DFT results

| crystal | space group | case | functional | remark | result |
|---|---|---|---|---|---|
| Sr5V3O12F | P63/m | F vacancy, in the growth that favours it most | r²SCAN with HSE06 band edges | further charges may be stable | energy of formation for net charge +1 with the electron chemical potential at the VBM -3.90 eV; energy of formation for net charge 0 with the electron chemical potential at the VBM 0.79 eV |
| Al<sub>2</sub>Ag<sub>2</sub>Se<sub>3</sub>S | C2, no. 5 | Se<sub>Al</sub> defect, in the growth that favours it most | r²SCAN with HSE06 band edges | - | defect formation energy E^f for a mid-gap Fermi level 1.93 eV |